DFT results

Crystal; Space group; Functional; Result
LiZn₂Ga₅P₈H₄; I4̄m2; r2SCANh; "electronic dielectric constant 7.80; lowest zone-centre optical mode frequency 44 1/cm; max. Gamma-point phonon frequency (incl. LO/TO splitting) 2523 1/cm"
ordered W₀.₅Mo₀.₅O₃; Pc; r2SCAN+U; "electronic dielectric constant 5.30; frequency of the lowest-lying optical mode 42 1/cm; max. Gamma-point phonon frequency (incl. LO/TO splitting) 1050 1/cm; maximum principal refractive index n_max 2.41; maximum principal-axis Born charge Z* for Mo 8.55 e"
MgZnTi₂O₆; R3; HSE06 hybrid DFT; "electronic dielectric constant 4.44; lowest zone-centre optical mode frequency 145 1/cm; max. Gamma-point phonon frequency (incl. LO/TO splitting) 809 1/cm"
CaScTaNbO₃N₃; R3; HSE06 hybrid DFT; "electronic dielectric constant 6.44; lowest zone-centre optical mode frequency 132 1/cm; max. Gamma-point phonon frequency (incl. LO/TO splitting) 968 1/cm"